When Li₂NiIn (F4̄3m, cubic) is calculated with r²SCAN, from the optical spectrum, the Drude plasma energy ħω_p is 6.62 eV.
When hexagonal ZnTe (P6₃mc, hexagonal) is calculated with r²SCAN+rVV10, the lowest optical phonon frequency ω_opt(Γ) is 41 cm-1, the highest phonon frequency at Γ with the non-analytical term correction is 209 cm-1 and the average frequency ω_avg of the polar lattice vibrations is 182 cm-1.